Computed values

1. Mg-doped wurtzite ZnS with Mg on 33.3% of cation sites, stress-free, one quasi-random Zn32Mg16S48 cell: DFT-PBEsol (remark: not checked against measurements) longitudinal sound speed along c at open circuit 5.97 km/s
2. Fe-doped wurtzite AlN with Fe on 8.33% of cation sites, stress-free, one quasi-random Al44Fe4N48 cell: DFT-HSE06 longitudinal sound speed along c at open circuit 10.68 km/s